Calculated properties

formula & space group & system & functional & remark & result \\
\hline
monoclinic Li$_2$CoS$_2$O$_8$ & - & - & PBE+U & - & energy of formation -2.1 eV per atom \\
intermetallic Rh$_3$Ni$_3$Ru$_2$Al$_8$ & P4/mmm & under biaxial strain of +0.5% in the (001) plane & HSE06 hybrid DFT & - & density of states within about 0.4 eV of the Fermi level 0.241 states/eV per atom; energy relative to the unstrained cell 0.740 meV/atom; mean in-plane stress, positive in tension 1.822 GPa \\
Pb$_3$MgS$_4$ (lead magnesium sulfide) & Pmn2$_1$ & - & HSE06 hybrid DFT & - & volume 25 Å³ per atom \\
FeMnPt3Ni & P4mm & at 2 GPa & r2SCAN meta-GGA & not the ground state & lattice constant a 2.768 Å; lattice constant c 10.86 Å; density 15.06 g/cm³; mean distance to the nearest neighbour 2.649 Å \\